compound	symmetry	system	method	calculated smallest direct gap [eV]
AlGaBaTe4	P4/nbm, tetragonal	(100) surface, film 4.2 angstroms in thickness	HSE06	2.655
NbRbFr2Te4	I-42m, tetragonal	-	PBEsol	1.193